Computed values

Compound, Space group, System, Functional, Remark, Result
cluster of 5 Pd atoms on Rh(111), -, "lowest form found, unreacted with the surface", r²SCAN+rVV10, "this method missed its lab check; a larger cell may hold a lower, longer shape; the program warned about an electronic state; the slab's magnetism may be an artefact", dissociation energy for loss of one atom as an isolated adatom 0.65 eV
HfO₂ (polar orthorhombic Pca2₁) doped with Y on 6.25% of the cation sublattice and charge-balanced by vacancies on 1.56% of O sites, -, "(111) film at 0% biaxial strain, one quasi-random Hf30Y2O63 cell, lowest unconstrained path found for polarization reversal in 32 formula units", HSE06 on r²SCAN+rVV10 geometries, -, computed band gap (at the transition state) 5.25 eV
α-Al2O3, R-3c, "Ge on Al's site next to Ge on Al's site, charge -1, spin 1/2, about C1 symmetry, nucleus: Ge with 6 O at 1.90 to 2.14 Å, part of the defect and with the most spin", DD-PBE0 on HSE06 geometries, this charge is never the stable one, ⁷³Ge NQCC (eQV_zz/h) 37.1 MHz; Voronoi spin population of the atom 0.408 electrons
OH-terminated anatase TiO₂(001) with 4.7 terminal OH groups per nm², -, "reaction O-H* + O-Ti(OMe)3* → (O)2Ti(OMe)2* + MeOH (later ligand exchange; following O-H* + Ti(OMe)4 → O-Ti(OMe)3* + MeOH; the grafted Ti is bonded to one O and one OH of the surface), 1.28 nm² cell", transition-state theory on HSE06-D3(BJ)//r²SCAN+rVV10, r2SCAN+rVV10 missed its lab check on barriers; may be largely strain; the products lie above the transition state, log10(k/s⁻¹) at 100 °C 1.2; log10(k/s⁻¹) at 200 °C 3.4; log10(k/s⁻¹) at 300 °C 4.9; log10(k/s⁻¹) at 400 °C 5.9
BN, "F4̄3m, #216", "sulfur–carbon defect pair (S_N–C_B), charge +1, C3v symmetry, atom: the defect's C, with 3 N and 1 S as neighbours", RPBE at r²SCAN's lattice, -, Einstein frequency along the stiffest axis (all other atoms fixed) 979 cm⁻¹
CoSi₂, "Fm3̄m, #225", "vacancy-mediated migration of antimony, on Si's site, paired with a vacancy of Si, rich limits set by the pure elements or spontaneous vacancies, ignoring other compounds", optB86b-vdW on r²SCAN geometries, the same calculation in r2SCAN missed its lab check; an upper bound; diffusion in real samples may be far faster, "activation energy of diffusion with equilibrium vacancies, Co-rich 2.78 eV; activation energy of diffusion with equilibrium vacancies, Si-rich 3.45 eV"
baddeleyite-type HfO₂, -, "niobium–carbon defect pair (Nb_Hf–C_O), charge -2, spin 1/2, on the O site with 4 Hf at a mean 2.20 Å, about C1 symmetry", HSE06, -, summed spin population Σρ(C) 0.00 electrons; summed spin population Σρ(Hf) 0.07 electrons; summed spin population Σρ(Nb) 0.75 electrons; summed spin population Σρ(O) 0.18 electrons
Ga-Zn-O in the amorphous phase (Ga:Zn at. ratio 1:2), -, "O atom (neighbours Ga at 1.83 Å (which has 4 O), Ga at 1.84 Å (4 O), Zn at 2.13 Å (4 O); 3.5 Å from the defect) at an O vacancy (charge +2; the missing O was bonded to 1 Ga and 2 Zn; nearest metals Ga at 1.9 Å, Zn at 2.6 Å, Zn at 3.0 Å, Ga at 3.0 Å and Zn at 3.6 Å)", r²SCAN, "not checked against measurements; a learned potential made the glass; without the cell's charged background, about 0.2 eV higher per unit of positive charge; with the core hole its sign may differ", initial-state O 1s core-level shift (CLS) from the mean O binding energy in the defect-free film -0.49 eV; initial-state O 1s core-level binding energy shift relative to the same atom in the defect-free structure -0.83 eV
"GaN(101̄0) with NH₂ and H coadsorbed on all surface Ga and N sites, respectively (one per site)", -, "reaction N-H* + TiCl4 → N-TiCl3* + HCl (first ligand exchange), 0.99 nm² cell", RPBE//r²SCAN+rVV10, not checked against measurements, "pre-reaction adsorption energy (negative = energetically favorable) -0.18 eV; reaction energy after byproduct desorption, relative to the separated reactants 0.48 eV; reaction energy from isolated reactants to adsorbed products (before desorption) 0.45 eV; energy of desorption of the volatile reaction product 0.03 eV"
dissociation of adsorbed SiClN(CH₃)₂ to adsorbed N(CH₃)₂ and SiCl on Sc/Si-terminated ScSi(010) (c < a < b setting), -, -, harmonic transition-state theory on RPBE//rev-vdW-DF2, further bonds break past the saddle, log10 of the rate constant of the forward reaction in s⁻¹ at 200 °C 7.5; log10 of the rate constant of the forward reaction in s⁻¹ at 300 °C 8.5; log10 of the rate constant of the forward reaction in s⁻¹ at 400 °C 9.2
Al(CH₃)ClI* → Al(CH₃)I* + Cl* on Al/Cu-terminated θ-CuAl₂(101), -, -, RPBE//rev-vdW-DF2, this method puts whole depositions too far uphill, "reaction energy relative to isolated adsorbed species, without coadsorbate interactions 0.01 eV"
H interstitial near the interface between HfO₂ and Ga-terminated GaAs(001), -, "2.5 Å into the GaAs from interface 2, the lower cation-terminated (001) face of GaAs against HfO2, bonded to 1 As at charge +1, bonded to 1 Ga at charge -1", HSE06, one site in one model; its depth differs with its charge; this method missed its lab check, effective correlation energy U_eff at charge state 0 -0.51 eV
diamond-cubic Ge, -, "interstitial manganese atom (Mnᵢ), at the measured lattice, charge +2, spin 5/2, about Td symmetry, nucleus: Ge with 4 Ge at 2.44 to 2.45 Å, 4.71 Å from the atom with the most spin, mean of 12 alike", HSE06, the isotropic part lacks core polarization, isotropic ⁷³Ge hyperfine constant -0.63 MHz; ⁷³Ge axial hyperfine parameter b (defined by A∥ = a + 2b) -0.07 MHz
HfO₂ (polar orthorhombic Pca2₁) doped with Mg on 6.25% of the cation sublattice and charge-balanced by vacancies on 3.12% of O sites, -, "(001) film at -2% biaxial strain, one quasi-random Hf30Mg2O62 cell", HSE06 on r²SCAN+rVV10 geometries, not checked against measurements, computed band gap (counting any defect levels) 5.51 eV
HfZrO₄, "Pc, #7", "hydrogen–vacancy defect pair (Hᵢ–V_O), on the O site with 2 Hf + 2 Zr neighbours at a mean 2.19 Å, net spin 1 μB at charge 0 and 0 μB at charge -1, in a metastable form at charge 0", HSE06, one charge is never the lowest (negative U); the host also self-traps holes; such energies were too low in their lab check, "E_em^vert (h⁺ capture, initial q = -1) 3.68 eV"
wurtzite AlN, P63mc, "Ga on Al's site next to a vacancy of N, net spin 0 μB at charge +3 and 1 μB at charge +2", HISS, such values missed their lab check, "relaxation energy in charge state +3, from the equilibrium geometry of charge state +2 1.18 eV; Huang–Rhys factor S for relaxation in charge state +3 from the geometry of charge state +2 34; effective phonon frequency ħΩ for charge state +3 in the +3/+2 configuration coordinate diagram 31 meV; relaxation energy in charge state +2, from the equilibrium geometry of charge state +3 1.26 eV; Huang–Rhys factor S for relaxation in charge state +2 from the geometry of charge state +3 33; effective phonon frequency ħΩ for charge state +2 in the +3/+2 configuration coordinate diagram 34 meV"
bcc Mo bicrystal with As at its Σ3 (110) twist boundary, -, "substituting on the most open Mo site, one solute atom per 0.84 nm²", r²SCAN, this method missed its lab check, segregation energy relative to a substitutional site in bulk Mo (negative = favorable segregation) -0.07 eV
a-In-Ga-Mg-O (In:Ga:Mg = 1:1:1) containing an H_i defect, -, 154-atom sample no. 3, HSE06 (relaxed in HSE06) + transition-state theory with r²SCAN prefactors, "a learned potential made the glass; the activation energy is too high, to judge by measurements on In-Ga-Zn oxides", "E_a of defect diffusion in charge state +1, 100–400 °C 1.49 eV; log10 of the diffusion pre-exponential factor D_0 in cm²/s, charge state +1, 100 to 400 °C -1.0"
bixbyite In2O3, Ia-3, "Mo on In's site next to N on O's site, charge +1, spin 1/2, on the In site with 6 O at a mean 2.19 Å, about C1 symmetry, nucleus: In with 6 O at 2.17 to 2.25 Å, 3.44 Å from the atom with the most spin", DD-PBE0 on HSE06 geometries, the isotropic part lacks core polarization, isotropic hyperfine coupling constant a_iso for ¹¹⁵In 47.5 MHz; anisotropic ¹¹⁵In hyperfine interaction constant b (A∥ = a + 2b) 1.00 MHz
reaction NH₂* → NH* + H* on Ru(101̄5) precovered with 8.9 NH per nm², -, 1.35 nm² cell, r²SCAN+rVV10//rev-vdW-DF2, "the same calculation in rev-vdW-DF2 missed its lab check on clean surfaces' barriers; the layer rearranges into a higher form than its reference, and a lower one may exist", activation energy of the reverse reaction from the separately adsorbed products 1.22 eV
F_N near the Si₃N₄/GaN polar-face interfaces, -, "3.2 Å into the GaN from interface 1, the Ga face, (0001), of GaN against Si3N4", HISS, one site in one model; the same calculation in HSE06 missed its lab check, (+2/0) charge transition level above the VBM of GaN 2.99 eV
"Si(100)-(2×1), with one OH and one H on each dimer, and every OH on the same side of the row", -, "O atom (bonded to 2 Si of the surface) of reacted MeSO3H (split into CH4O2S (with no bond to the surface) and O (on Si)), coverage 0.85 per nm²", r²SCAN ΔSCF on r²SCAN+rVV10 geometries, "not checked against measurements; the surface is metastable, as it has a lower form; other products may be lower", initial-state part of the O 1s shift (relative to O bonded to S in gaseous MeSO3H) -0.08 eV
monoclinic ZrO₂, "P2₁/c, #14", "vacancy–chlorine defect pair (V_O–Cl_O), charge +2, spin 1/2, on the O site with 3 Zr at a mean 2.09 Å and the O site with 3 Zr at a mean 2.09 Å, about C1 symmetry, nucleus: Zr with 6 O at 2.03 to 2.28 Å, 3.48 Å from the atom with the most spin", r²SCAN on HSE06 geometries, -, Voronoi spin population of the atom 0.227 electrons
"w-Al₀.₆₇Sc₀.₃₃N(0001) capacitor (Mo(110) electrodes, shorted, V = 0)", -, "8 cation planes thick, ordered alloy with zigzag chains of the rarer cation, bcc Mo strained to fit the film, single domain, with Y in place of all the outermost cations at its top interface, polarized toward the top interface, at the interface that the polarization points away from", r²SCAN+rVV10, not checked against measurements; an interface reacted, "interfacial Sc–Mo contact density (Sc in the film, Mo in the electrode) 15.7 per nm²; minimum distance between Sc in the film and Mo in the electrode 2.75 Å; mean contact distance between the film's scandium and the electrode's molybdenum atoms 3.29 Å"